Computed values

Calculations on electron-impact ion-pair formation from gas-phase GaOF giving GaF⁺ and O⁻ with CCSD(T)//ωB97X-D3(BJ) (remark: not checked against measurements) yield a reaction threshold energy from thermochemistry at 0 K of 12.12 eV. With PBEsol, we obtain for the head-to-tail 90° (011) wall in oIII-phase (Pca21) HfO2 (a twin that exchanges b and c, by the operation (a,c,b)) (remark: not checked against measurements) a domain wall energy per unit area of 313.7 mJ/m², an areal energy barrier for the whole domain wall to move by one step, oxygen not leaving its cation tetrahedron of 17.4 mJ/m² and a polarisation jump ΔP across the wall, oxygen not leaving its cation tetrahedron of 77.1 μC cm⁻². Calculations on the gas-phase abstraction Ir(EtCp)(cod) + OH → Ir(cyclo[CH2CH2CHCHCH2CHCHCH])(EtCp) + H2O (cod: 1,5-cyclooctadiene) with PW6B95-D3(BJ)//ωB97X-D3(BJ) (remark: the same calculation in ωB97M-V missed its lab check on transition metals' reaction enthalpies) yield a molar reaction enthalpy Δ_rH at T = 298 K of -111.6 kJ/mol. Calculations on an N vacancy near the interface of Si3N4 on Si(111) (5.1 Å into the amorphous Si3N4 from interface 2, at a site bonded to 3 Si) with HISS (remark: one site in one model; shallow levels aren't counted) yield a stable defect charge state q from VBM to CBM of Si of 1 e. With rev-vdW-DF2//r2SCAN+rVV10, we obtain for CH4 adsorbed on bare Cu2O(111) (coverage 0.81 per nm², intact) (remark: distant slab atoms move, so it may depend on the cell's size; the surface is metastable, as it has a lower form) an E_ads (negative for stable adsorption) of -0.24 eV. Calculations on fcc NiH with rev-vdW-DF2 yield a phonon cutoff frequency ν_max, excluding LO–TO splitting of 876 cm-1, a zero-point vibrational energy of 0.077 eV/atom and a lattice vibrational entropy at T = 298 K per mol of formula units of 35.9 J/(mol K). With ωB97X-D3(BJ), we obtain for gaseous Zr(O)H2⁻ (doublet, anion of: dihydridooxozirconium) a harm. freq. (mode 1/6, ascending) of 329 cm-1, a harm. freq. (mode 2/6, ascending) of 486 cm-1, a harm. freq. (mode 3/6, ascending) of 540 cm-1, a harm. freq. (mode 4/6, ascending) of 919 cm-1, a harm. freq. (mode 5/6, ascending) of 1352 cm-1 and a harm. freq. (mode 6/6, ascending) of 1428 cm-1. Calculations on an O atom (bonded to 2 In and 2 Zn; 3.77 Å from the defect) at an O vacancy holding one H (charge -1; as H on metal; the missing O was bonded to 2 Ga and 2 Zn; nearest metals Ga at 1.3 Å, Zn at 1.8 Å, Zn at 2.0 Å, Zn at 3.1 Å and Ga at 3.6 Å) in amorphous In-Ga-Zn oxide (In:Ga:Zn = 1:3:6) with HSE06 on r2SCAN geometries (remark: such values missed their lab check; a learned potential made the glass; metals trap two of the electrons, and in HSE06 such forms are almost never as stable as charge +1; includes a lasting rearrangement of the glass) yield a ¹⁷O NMR quadrupolar coupling parameter C_Q of 3.37 MHz. With HSE06 (partly with r2SCAN force constants) + T-matrix and Boltzmann transport, we obtain for cerium on a lattice site (CeC) in cubic diamond (C) (electrically neutral, 1x10^20 defects/cc) (remark: the same calculation in r2SCAN missed its lab check; from a small supercell, whose images affect the defect strongly) a phonon heat conductivity at a temperature of 200 K of 477 W m-1 K-1, a phonon heat conductivity at a temperature of 400 K of 407 W m-1 K-1 and a phonon heat conductivity at a temperature of 600 K of 382 W m-1 K-1. With PBEsol + a Boltzmann size-effect model, we obtain for AlTa2C MAX phase (monocrystalline, zero surface specularity, mean over crystallographic orientations) (remark: not checked against measurements; its bulk resistivity comes from a calculation that missed its lab check) a ρ(295 K) of a square wire, w = h = 5 nm of 68.2 μΩ cm, a ρ(295 K) of a square wire, w = h = 10 nm of 44.8 μΩ cm, a ρ(295 K) of a square wire, w = h = 20 nm of 33.0 μΩ cm and a ρ(295 K) of a square wire, w = h = 50 nm of 26.1 μΩ cm. With harmonic transition-state theory on RPBE//rev-vdW-DF2, we obtain for the reaction CH2CCCHCHCH* → CH2CCCHCHC* + H* on Al/Ir-terminated IrAl(110) a lg(k_fwd/s⁻¹) at 200 °C of 5.5, a lg(k_fwd/s⁻¹) at 300 °C of 6.9, a lg(k_fwd/s⁻¹) at 400 °C of 7.9 and a log10 k_b (s⁻¹ per site, unit coverages) at 300 °C of 6.6. Calculations on an In atom (bonded to 5 O; 3.07 Å from the defect) at interstitial H (charge -1; as a hydroxyl; nearest metals Ga at 2.4 Å, Zn at 2.5 Å, Ga at 2.6 Å, Zn at 2.6 Å and Zn at 3.0 Å) in InGaZnO4 in a low-density amorphous state at 5.24 g/cm³ with LAK on r2SCAN geometries (remark: such values missed their lab check, which had only other elements; a learned potential made the glass; metals trap two of the electrons, and in HSE06 such forms are almost never as stable as charge +1; includes a lasting rearrangement of the glass) yield a C_Q(¹¹⁵In) of -215 MHz.